First-principles data

Q: What does PBEsol on HSE06 bands + spin-orbit coupling give for AlBN<sub>2</sub> in No. 6 (under +3.6% shear between [010] and [100])?
A: The electron mobility at 300 K (mean over directions) is 141.3 cm²/(V s).

Q: What does PBEsol on HSE06 bands + spin-orbit coupling give for orthorhombic SiS2 in Ibam (+3.6% uniaxial strain along [100])?
A: The electron mobility at 300 K (mean over directions) is 68.80 cm²/(V s), the electron mobility at 300 K (along the stress) is 82.77 cm²/(V s), the electron mobility at 300 K (across the stress, on average) is 61.82 cm²/(V s), the hole mobility at 300 K (mean over directions) is 28.88 cm²/(V s), the hole mobility at 300 K (along the stress) is 35.30 cm²/(V s) and the hole mobility at 300 K (across the stress, on average) is 25.67 cm²/(V s).